crystal  symmetry  system  theory  electron affinity [eV]
SnBr2(0001)  P63/m  film thickness 8.8 Å  DFT (LDA)  3.80